Calculated properties

Compound & Symmetry & System & Theory & Remark & Result \\
\hline
monoclinic HfO2 & P21/c & Ca on Hf's site next to Sn on Hf's site, charge -1, spin 1/2, about C1 symmetry, nucleus: O with 3 Hf at 2.05 to 2.13 Å, 4.93 Å from the atom with the most spin & PBEsol on HSE06 geometries & this charge is never the stable one & ¹⁷O A$_{iso}$ -2.03 MHz; A$_{dip}$(¹⁷O) (A∥ = A$_{iso}$ + 2A_dip) -4.33 MHz; atomic spin population (Voronoi partitioning) 0.026 electrons \\
alpha-alumina & - & Ta$_{i}$, charge -1, spin 1, about C1 symmetry, nucleus: O with 4 Al at 1.83 to 1.98 Å, 3.28 Å from the atom with the most spin & r2SCAN on HSE06 geometries & this charge is never the stable one; the ground state is unsure; in a test radical the isotropic part was over 25% off the all-electron value & ¹⁷O A$_{iso}$ -11.0 MHz; A$_{dip}$(¹⁷O) (A∥ = A$_{iso}$ + 2A_dip) -1.63 MHz \\
monoclinic ZrO2 & P21/c & Sc on Zr's site next to Sc on Zr's site, charge -1, spin 1/2, about C1 symmetry, nucleus: O with 3 Zr at 2.05 to 2.20 Å, 2.72 Å from the atom with the most spin & DD-PBE0 on HSE06 geometries & this charge is never the stable one & ¹⁷O A$_{iso}$ -9.70 MHz; A$_{dip}$(¹⁷O) (A∥ = A$_{iso}$ + 2A_dip) -8.83 MHz; quadrupolar coupling constant χ of oxygen-17 -1.36 MHz; atomic spin population (Voronoi partitioning) 0.050 electrons \\
HfZrO4 & Pc & N on O's site next to Sr on Hf's site, polar orthorhombic phase, Hf and Zr in alternate (001) planes, charge +2, spin 1/2, on the O site with 2 Hf and 1 Zr at a mean 2.11 Å, about C1 symmetry, nucleus: O with 1 N at 1.32 Å, 1 Hf at 2.17 Å, 1 Zr at 2.44 Å and 1 Sr at 2.49 Å, 1.32 Å from the atom with the most spin & HSE06 & - & ¹⁷O A$_{iso}$ -17.4 MHz; A$_{dip}$(¹⁷O) (A∥ = A$_{iso}$ + 2A_dip) -32.6 MHz; quadrupolar coupling constant χ of oxygen-17 -12.0 MHz; η 0.43; atomic spin population (Voronoi partitioning) 0.177 electrons; l = 0 projected spin population in the atom's PAW sphere 0.003 electrons \\